Calculated properties

| Formula | Space group | Case | Functional | Density of states within about 0.2 eV of the Fermi level [states/eV per atom] | Spin polarisation near the Fermi level [%] | Largest spin moment on one atom [μB] | Energy relative to the unstrained cell [meV/atom] | Uniaxial stress, positive in tension [GPa] |
|---|---|---|---|---|---|---|---|---|
| Sr₂CoMnO₅ | P4/mmm | +1.2% uniaxial strain along [001] | PBE | 0.664 | -77.16 | 2.957 | 1.072 | 2.342 |